nickel monoaluminide (NiAl) (Pm-3m, no. 221), Pd in solid solution, rich limits from the elemental reference phases or the onset of spontaneous vacancy formation, neglecting secondary compound phases by DFT (r2SCAN) (remark: this method missed its lab check; this route is in doubt) → Ni-rich equilibrium activation enthalpy of diffusion via V_Ni, with its most stable site as the zero of energy 3.93 eV, Q (V_Al mechanism, equilibrium, Ni-rich, from the most stable site) 3.04 eV, Q (V_Ni mechanism, equilibrium, Al-rich, from the most stable site) 2.73 eV, Al-rich equilibrium activation enthalpy of diffusion via V_Al, with its most stable site as the zero of energy 6.07 eV